We ran TM on Au2AgZn (P4/mmm) and found that its cell volume per atom is 16.1 Å³ per atom.